DFT results

With r2SCAN ΔSCF on r2SCAN+rVV10 geometries, we obtain for an O atom (bonded to C, and to Ta of the surface) of intact adsorbed CF3COOH on clean, distorted cubic TaN(100) surface (coverage 0.65 per nm²) (remark: not checked against measurements; the thin slab distorts; the surface is metastable, as it has a lower form; the slab is probably too thin, so it may be 0.4 eV off) a core-level O 1s binding-energy shift (relative to O bonded to C in gaseous CF3COOH, after adding the adsorbate-free surface's work function) of -4.99 eV, an initial-state part of the O 1s shift (relative to O bonded to C in gaseous CF3COOH, after adding the adsorbate-free surface's work function) of -1.50 eV and a final-state (screening) part of the O 1s shift (relative to O bonded to C in gaseous CF3COOH, after adding the adsorbate-free surface's work function) of -3.49 eV.